Simulation summary

Calculations on the reaction AlCl3* + TMEDA(g) → AlCl3(TMEDA)* (TMEDA = tetramethylethylenediamine) at a top Al atom (originally bonded to 3 O) on clean α-Al<sub>2</sub>O<sub>3</sub>(0001) (1.37 nm^2 surface supercell) with HSE06-D3(BJ)//r2SCAN+rVV10 (remark: not checked against measurements; a state may be metastable) yield a ΔE<sub>rxn</sub> for the ligand-uptake step of 1.27 eV.
Calculations on an O atom (neighbours Zn at 1.88 Å (which has 4 O), Zn at 1.91 Å (4 O), Zn at 1.96 Å (4 O)) in In-Zn-O in the amorphous phase (In:Zn at. ratio 1:3) (quenched, defect-free, sample ID 1, 1 eV broadening applied, energy calibrant: measured ZnO peak) with r2SCAN with half a core hole (remark: such values missed their lab check; a learned potential made the glass) yield an O K-edge XANES onset energy at σ = 0.25 Mb of 531.45 eV, a center of mass of the O K-edge XAS spectrum between 528 and 548 eV of 538.87 eV, an E<sub>peak</sub> (O K-edge XAS, peak 1 of 4) of 535.0 eV, an O K-edge NEXAFS peak energy (2nd peak out of 4) of 536.9 eV, a hν at O K-edge XAS peak 3 of 4 of 544.7 eV and an O K-edge NEXAFS peak position (4th of 4) of 547.4 eV.
Calculations on the reaction Ta(CH3)4Cl* + H* → Ta(CH3)3Cl* + CH4* on Al-terminated Al3Ta(110) with harmonic transition-state theory on r2SCAN+rVV10//rev-vdW-DF2 (remark: the same calculation in rev-vdW-DF2 missed its lab check on barriers; a lower path, on which other bonds change too, may exist) yield a log10 of the reverse rate coefficient in s⁻¹ per surface site at 300 °C, for unit coverages of the reacting species of -7.4.
Calculations on COOH(ads) → CO(ads) + OH(ads) on Mo(321) with RPBE//rev-vdW-DF2 (remark: not checked against measurements) yield a Δ<sub>r</sub>E for separately adsorbed species of -1.54 eV.
Calculations on an R-type MoS<sub>2</sub> homobilayer switching from AbA BcB to AbA CaC stacking by interlayer sliding (under +2% biaxial strain, stacking listed bottom to top, anions in uppercase) with LDA (remark: the same calculation in r2SCAN+rVV10 missed its lab check) yield a shear DW width (FK model) of 3.24 nm.
Calculations on the gas-phase dissociative electron attachment e⁻ + As(OEt)2 → As(OEt)⁻ + OEt with PBE0-D3(BJ)//ωB97X-D3(BJ) (remark: not checked against measurements; a structure keeps a stray imaginary mode) yield a thermochemical onset at 0 K of 2.01 eV.
With harmonic transition-state theory on RPBE//rev-vdW-DF2, we obtain for the elementary step Si<sub>3</sub>H<sub>8</sub>* → SiH<sub>3</sub>SiHSiH<sub>3</sub>* + H* at the Co/Si-terminated (100) surface of CoSi (remark: an adsorbate has partly split; it probably has a faster way to split; no saddle was found on the path) a base-10 logarithm of the forward reaction rate constant in s⁻¹ at 200 °C of 10.8, a base-10 logarithm of the forward reaction rate constant in s⁻¹ at 300 °C of 11.4 and a base-10 logarithm of the forward reaction rate constant in s⁻¹ at 400 °C of 11.8.
With a mean-field microkinetic model on optB88-vdW//rev-vdW-DF2 (worse than guessing on published processes), we obtain for thermal ALD of NiSi2 on Si-terminated NiSi2(111) from Ni(iPr-dad)2, then SiHCl3, then H2 (doses: 10 Pa for 2 s then 100 Pa for 10 s then 100 Pa for 10 s, with 5 s purges, iPr-dad: 1,4-diisopropyl-1,4-diazabutadiene) (remark: this model missed its lab check; growth from the precursor alone may be false; the model has no sink for the precursor's carbon, so any that stays limits growth; some by-products' volatility is assumed; saturation is unsure, as dense layers rebuild the surface; no growth of NiSi2, with solid Si3N4 favoured; that may be false, as this functional puts deposition too far uphill) a net Ni deposition per ALD cycle at 100 °C of 0.00 atoms/nm² and a net Si deposition per ALD cycle at 100 °C of 0.00 atoms/nm².
With r2SCAN+rVV10//rev-vdW-DF2, we obtain for the reaction TiBr4* + Al* → TiBr3* + AlBr* on Al-terminated γ-TiAl(110) (remark: the same calculation in rev-vdW-DF2 missed its lab check; the slab's lower magnetic state isn't used) a barrier height from the separately adsorbed reactants of 0.11 eV.
With RPBE, we obtain for a 2-atom Ta cluster on TiN(111), with a full layer of NH in the places of the next N (lowest form found, including any reaction with the surface) (remark: the same calculation in r2SCAN+rVV10 missed its lab check; it reacts with the surface, and a lower structure may well be missing; an idealized termination) an energy gain per atom on clustering of isolated adatoms (positive if clustering is favourable) of -0.61 eV, an E<sub>f</sub>/atom, referenced to the bulk metal of 0.54 eV and an E<sub>b</sub> = (E<sub>slab</sub> + n E<sub>atom</sub> − E<sub>cluster</sub>/slab)/n of 6.94 eV.
With LDA, we obtain for tetragonal (P42/nmc) Hf0.5Zr0.5O2 with Mg on 3.12% of the cation sites and compensating vacancies on 1.56% of the O sites (clamped to the polar phase's (001) plane at -1% biaxial strain, in its own lowest orientation, one quasi-random Zr16Hf15MgO63 cell) (remark: the same calculation in r2SCAN+rVV10 missed its lab check) an energy referenced to the polar Pca21 film of 23.2 meV per formula unit.
With r2SCAN+rVV10, we obtain for the band of the umbrella of CH3 bonded to Si (2 modes per cell) at the reacting site after the step N-H* + SiMe3(NMe2) → N-SiMe2(NMe2)* + CH4 on β-Si<sub>3</sub>N<sub>4</sub>(0001) (NH<sub>2</sub>: 6.0 nm⁻², NH: 6.0 nm⁻²) (supercell cross-section 1.5 nm²) (remark: such values missed their lab check in r2SCAN+rVV10; the product may have lower forms) a harmonic vibrational frequency of the band's lowest mode of 1257 cm-1, an upper end of the band's harmonic frequency range of 1266 cm-1, a harmonic frequency ω seen with the IR field perpendicular to the surface plane of 1257 cm-1 and a band position (harmonic, electric vector parallel to the surface) of 1266 cm-1.
Calculations on the reaction N-H* + Hf(OtBu)4 → N-Hf(OtBu)3* + tBuOH (Hf(OtBu)4 = tetrakis(tert-butoxo)hafnium) on NH<sub>2</sub>/NH<sub>3</sub>-terminated AlN(0001), with NH<sub>2</sub> on 3/4 and NH<sub>3</sub> on 1/4 of the topmost Al atoms (1.00 nm² surface unit cell, gas-phase pressure of 10 Pa) with transition-state theory on optB88-vdW//r2SCAN+rVV10 (remark: r2SCAN+rVV10 missed its lab check on sticking probabilities; crowded by its periodic images; the polar slab has an unscreened field) yield a log10 of the net turnover frequency in s⁻¹ at 150 °C, neglecting competing reactions of -5.1, a log10 of the net turnover frequency in s⁻¹ at 250 °C, neglecting competing reactions of -4.4, a log10 of the net turnover frequency in s⁻¹ at 350 °C, neglecting competing reactions of -4.9 and a log10 of the net turnover frequency in s⁻¹ at 450 °C, neglecting competing reactions of -5.2.
With HISS, we obtain for hydrogen interstitial (H_i) in a-InGaZnO<sub>4</sub> quenched at a rate of 270 K/ps (per-site values, averaged) (remark: a learned potential made the glass; not checked against measurements; leaves out levels buried in the valence band, so may be too shallow; some of its traps are shallow in r2SCAN, and may ionise in a larger cell) a filled Kohn-Sham defect level relative to the conduction band minimum (charge -1, as a hydroxyl beside two trapped electrons) of -1.47 eV.
With B2GP-PLYP-D3(BJ)//ωB97X-D3(BJ), we obtain for gaseous WClBr3 (name: tribromochlorotungsten) (remark: not checked against measurements) a vertical ionization potential of 7.81 eV, an adiabatic ionization potential of 7.68 eV, a vertical electron affinity of 1.59 eV, an adiabatic electron affinity EA_ad of 2.16 eV and an anion vertical detachment energy of 2.69 eV.
Calculations on gaseous TiMeCl2 (name: dichloro(methyl)titanium) with r2SCAN-D4//ωB97X-D3(BJ) (remark: not checked against measurements) yield a vertical ionization potential of 8.34 eV, an adiabatic ionization potential of 7.99 eV, a vertical electron affinity of 1.04 eV, an adiabatic electron affinity EA_ad of 1.38 eV and an anion vertical detachment energy of 1.80 eV.
With ωB97M-V without VV10//ωB97X-D3(BJ), we obtain for gaseous Pt(MeCp) (name: (methylcyclopentadienyl)platinum) (remark: not checked against measurements) an isotropic static electronic polarizability of 16.4 Å^3.
With r2SCAN + T-matrix and Boltzmann transport, we obtain for V_O in beta-gallium sesquioxide (space group C2/m, #12) (1×10²⁰ cm⁻³ of +2 charged defects on 4-coordinated O sites, excluding scattering by free electrons and holes) (remark: this method missed its lab check on dopants that give free carriers; the defect's scattering is probably a little low; the longest shear waves are probably too slow; a lower structure may have been missed; this charge state may not be the stable one) an average inverse relaxation time for phonon-defect scattering at 1 THz of 0.60 ns⁻¹.
With r2SCAN, we obtain for a free-standing 1.77 nm thick (001) film of NbAs (space group I41md) (12 atomic layers, unlike faces with the top one Nb-terminated, with 8.3 O atoms/nm² adsorbed in an ordered layer on the top face) (remark: not checked against measurements; for the clean film: magnetic here, unlike the bulk, perhaps spuriously) an oxygen adsorption energy ΔE<sub>ads</sub> per adatom (referenced to ½ O<sub>2</sub>, negative if favorable, without zero-point correction) of -4.07 eV.
With PBE0-D3(BJ)//ωB97X-D3(BJ), we obtain for the gas-phase dissociation HfMe2 → HfMe + CH3 (remark: not checked against measurements; the spin-orbit correction may lower a closed shell slightly too much) a dissociation energy at 0 K of 3.06 eV.
With r2SCAN-D4//ωB97X-D3(BJ), we obtain for the gas-phase dissociative electron attachment e⁻ + MeOH → CH3 + OH⁻ (parent molecule: methanol) (remark: not checked against measurements) a thermochemical onset at 0 K of 2.00 eV.
With r2SCAN, we obtain for the hcp Ru(0001) / 4 atomic planes of bcc Ta(110) / hcp Ru(0001) junction (listed from the bottom up, matched at 11:9:11 surface cells, strained by up to 0.1%, each crystal's close-packed rows turned from the last one's by 5° then 5°) (remark: this method missed its lab check; an idealized interface) a Ta/upper Ru interface work of adhesion of 5.37 J m-2.
Calculations on CH/Pt(111) with rev-vdW-DF2 (remark: this method missed its lab check) yield a formation energy w.r.t. CH<sub>4</sub>(g) + H<sub>2</sub>(g) of 0.58 eV.
With LAK on r2SCAN geometries, we obtain for a Zn atom (bonded to 5 O; 2.83 Å from the defect) at interstitial H (charge +1; as a hydroxyl; nearest metals In at 2.5 Å, In at 2.6 Å, Zn at 2.7 Å, In at 2.8 Å and Zn at 2.8 Å) in a-InGaZnO (In:Ga:Zn = 1:1:2) (remark: such values missed their lab check; a learned potential made the glass) a ⁶⁷Zn quadrupolar coupling constant C_Q of 32.1 MHz.
With rev-vdW-DF2, we obtain for the reaction C2H6* → C2H5* + H* on Ir(211) a d(C–H) at the transition state for the bond being cleaved of 1.45 Å, a modulus of the imaginary harmonic frequency of the transition structure on a rigid slab of 825 cm-1, a q<sub>Bader</sub>(ads) at the TS of 0.03 e and a ZPVE correction to the forward barrier height of -0.10 eV.
Calculations on the EI fragmentation Si(NCO)<sub>2</sub> + e⁻ → [NCO]⁺ + Si(NCO) + 2e⁻ (gas phase) with PBE0-D3(BJ)//ωB97X-D3(BJ) (remark: not checked against measurements) yield a thermochemical onset at 0 K of 16.39 eV.
With PBEsol on HSE06 geometries, we obtain for a substitutional Ga atom adjacent to a substitutional Al atom in diamond cubic elemental silicon (charge -1, spin 1/2, about C3v symmetry, nucleus: Si with 3 Si at 2.34 to 2.35 Å and 1 Al at 2.41 Å, 4.04 Å from the atom with the most spin, mean of 3 alike) a net spin within the atom's Voronoi cell of 0.026 electrons.
Calculations on the band of the O-H stretch of hydrogen-bonded OH bonded to Si (the higher in wavenumber of 2 such; one mode per cell) at the reacting site before the step O-SiHCl2* + H2O → O-SiHCl(OH)* + HCl (earlier: SiHCl3 binds at O-H and loses Cl as HCl) on amorphous SiO<sub>2</sub> surface model (OH coverage = 4.1 nm⁻²) (supercell cross-section 1.5 nm²) with rev-vdW-DF2 (remark: such values missed their lab check in r2SCAN+rVV10; one small patch, and a learned potential made the glass) yield a harmonic vibrational frequency of 3401 cm-1.
Calculations on the removal of one surface atom as ZnF2(g) on initially clean wurtzite ZnO (10-10) with 0.7 O per nm² replaced by F at 2 F per O (1.34 nm^2 surface supercell) with r2SCAN+rVV10 (remark: not checked against measurements; an upper bound) yield a ΔE<sub>rem</sub> (minimum over sites found, any ligands supplied by the surface) of 4.42 eV.
Calculations on the gas-phase reaction Ca(Me-amd)2 → Ca(Me-amd) + Me-amd (Me-amd: N,N'-dimethylacetamidinato) with CCSD(T)//PBE0-D3(BJ) (remark: not checked against measurements; the program warned about an electronic state) yield a bond strength as the dissociation enthalpy at T = 298 K of 444.2 kJ mol⁻¹.
Calculations on the first intermediate in the aqueous cleavage of the Si-N bond of Si(NH2)3-NHBH2 (a cluster model of SiBN) by acid hydrolysis with H3O⁺ (3 further explicit waters, etchant at 1 mol/L, associative path; at this point: adduct) with ωB97M-V/SMD//B3LYP-D4 yield a Si(central)–N(leaving) Wiberg index of 0.66, an intrinsic atomic orbital (IAO) charge on the Si center of 1.73 e, a q<sub>IAO</sub>(leaving N) of -0.94 e and a Si–O Wiberg index for the newly created bond of 0.41.
With r2SCAN+rVV10, we obtain for zinc blende GaN with Dy on 16.7% of the cation sites (stress-free, one quasi-random Ga40Dy8N48 cell) an average Bader charge of Ga of 1.63 e, an average Bader charge of Dy of 1.88 e and an average Bader charge of N of -1.67 e.